* 0.781 at.% Se-substituted Ge (Fd-3m, impurity density 3.4×10²⁰ cm⁻³), r2SCAN cell size and shape kept as before doping, periodically spaced neutral dopants, local point group -43m: r2SCAN meta-GGA (remark: not checked against measurements) mean nearest-neighbor distance of Se 2.614 Å, displacement of Se from the lattice site 0.00 Å, mean nearest-neighbor distance of the replaced atom in the undoped host 2.458 Å
* Ge(100)-(2×1):H with one H bonded to each Ge of every dimer, band of the Ge-N stretch of N bonded to two C and Ge (mixed with the symmetric N-C stretch of CH3 bonded to N; one mode per cell) at the reacting site after the step Ge-H* + SiMe3(NMe2) → Ge-NMe2* + SiHMe3, in-plane cell area of 1.3 nm²: r²SCAN+rVV10 (remark: not checked against measurements; the product may have lower forms) infrared intensity (per cell, field normal to the surface) 6.9 km/mol